{"compound": "Ba₂AuAs", "space_group": "Fm3̄m, cubic", "method": "PET-OMat-S (machine-learned potential)", "Hill-averaged shear modulus GH [GPa]": 17.89, "Hill-averaged Young's modulus [GPa]": 45.71, "ν_VRH": 0.277, "speed of sound (longitudinal, polycrystalline) [km/s]": 2.896, "speed of sound (shear waves, polycrystal) [km/s]": 1.608, "elastic-constant Debye temperature TD [K]": 166.6}